Calculated properties

- HfTl2O3 (Cmcm): r2SCAN calculated density 9.44 g/cm3, signed distance to the hull of all other phases (positive above) 143 meV per atom, cohesive energy 5.27 eV per atom
- Bi3Ba4 (I-43d): r²SCAN+rVV10 calculated density 6.57 g/cm3, signed distance to the hull of all other phases (positive above) 22 meV per atom, cohesive energy 3.53 eV per atom, Fermi-level density of states 1.05 per eV per atom